First-principles data

Na2Zn2O3 in P21/c, -3.6% biaxial strain in the (100) plane
functional: CHGNet 0.3.0 (machine-learned potential)
energy difference ΔE with respect to the unstrained lattice: 10.41 meV/atom
mean in-plane stress (negative in compression): -3.633 GPa

monoclinic Mo$_2$Ti$_2$ZrN$_5$ in #12, -1% biaxial strain in the (001) plane
functional: PET-OMat-S (machine-learned potential)
energy difference ΔE with respect to the unstrained lattice: 3.912 meV/atom
mean in-plane stress (negative in compression): -6.154 GPa